ZnTe (F-43m), Au on Zn's site by DD-RSH-CAM (remark: this charge state isn't settled) -> nearest-neighbor Au-Te distance (charge state +1) 2.66 Å, displacement of Au from the lattice site in charge state +1 0.11 Å, nearest-neighbor Au-Te distance (charge state 0) 2.67 Å, displacement of Au from the lattice site in charge state 0 0.08 Å